the aqueous reaction HF + SiF3(Ge(GeH3)3) → SiF4 + GeH(GeH3)3, undissociated molecules at 1 mol/L in pure water, no explicit solvent by ωB97M-V/SMD//B3LYP-D4 (remark: checked against only a few measurements; the continuum hydrates HF too weakly) -> Gibbs energy of reaction at 25 °C -99.6 kJ/mol, electronic energy of reaction -86.1 kJ/mol
Se-Ga-Ga-Te-Te-Ga-Ga-Se (bottom to top) Ga₂SeTe bilayer of GaSe-type layers in AbbA CbbC stacking, atomic planes listed from the bottom, A/B/C for anions and a/b/c for cations by HSE06-D3(BJ) on r²SCAN+rVV10 geometries (remark: not checked against measurements; sensitive to the layer spacing, which this method didn't relax) -> energy relative to AbbA BaaB stacking 9.24 meV per unit cell
reaction AlH3(N(CH3)3)* → AlH2(N(CH3)3)* + H* on Al-terminated γ-TiAl(110) precovered with 7.3 Br per nm², surface cell area 1.37 nm² by harmonic transition-state theory on optB88-vdW//rev-vdW-DF2 (remark: the same calculation in rev-vdW-DF2 missed its lab check on clean surfaces' barriers; the surface itself rearranges; the layer rearranges into a lower form than its reference; an adsorbed state may be short-lived; it may split as it lands; the layer has a lower arrangement that the search missed; counts from the reactant's rearranged layer; the top may be too high, as its layer is in a higher form than the reactant's; may include a further rebuilding of the surface; may be too fast, as any rise to the separated fragments isn't counted) -> log10 of the forward rate constant in s⁻¹ (200 °C) 9.6, log10 of the forward rate constant in s⁻¹ (300 °C) 10.2, log10 of the forward rate constant in s⁻¹ (400 °C) 10.6
F⁻-induced Si–N bond scission in the SiCN model cluster SiF₃-NHCH₃ in water, 3 additional explicit water molecules, 1 M etchant, associative mechanism by PBE0-D3(BJ)/SMD//B3LYP-D4 (remark: this method missed its lab check; no saddle was found, so a constrained structure stands in for it) -> Gibbs energy of the first transition state relative to the separated reactants (Si-F forms, 25 °C) 28.8 kJ/mol
the reaction Al(Me-amd)(C2H5)* → Al(Me-amd)* + C2H5* on Al-terminated NiAl(100), Me-amd: N,N'-dimethylacetamidinate by RPBE//rev-vdW-DF2 (remark: this method puts whole depositions too far uphill) -> reaction energy (each species adsorbed separately) 0.15 eV
β-Si₃N₄(0001) with surface densities of 6.0 nm⁻² for NH₂ and 6.0 nm⁻² for NH, one impact of a neutral 50 eV Ar atom, incident along the normal, on a line that passes 1.55 Å from H 0.1 Å above the top and 0.40 Å from H 0.8 Å below the top, slab at 0 K by r²SCAN molecular dynamics (remark: one trajectory, not a mean) -> greatest recoil energy of any of the slab's H atoms 4.17 eV
Si-Si bond cleavage in Si(SiH₃)F₂-SiH₃ (a cluster model of silicon) by HF₂⁻ in aqueous solution, no added explicit waters, c(etchant) = 1 mol dm⁻³, via an associative pathway by ωB97M-V/SMD//B3LYP-D4 (remark: this method missed its lab check; with so few waters the separated reactants lie too high, so the etchant seems too reactive) -> electronic energy of the reactant complex relative to the separated reactants -17.9 kJ/mol, electronic energy of the intermediate relative to the separated reactants (adduct) -63.1 kJ/mol, electronic energy of the second transition state relative to the separated reactants (Si-Si breaks and H transfer) 0.1 kJ/mol, electronic energy of the product complex relative to the separated reactants -207.2 kJ/mol
bare α-quartz SiO2(0001), closed by siloxane bridges, etch step (*O)2SiF2 + HF(g) + HF(g) → (*O)SiF3 + *OH + HF(g) (HF breaking the Si-O back bond, with a second HF as the proton's relay; once the site has reacted with 2 HF), 1.44 nm² cell by r²SCAN+rVV10 (remark: one edge is a state of the slab's back) -> calculated gap of the thin slab with its surface states (before the step) 6.34 eV, calculated gap of the thin slab with its surface states (at the transition state) 6.37 eV, calculated gap of the thin slab with its surface states (after the step, with any gaseous product gone) 6.26 eV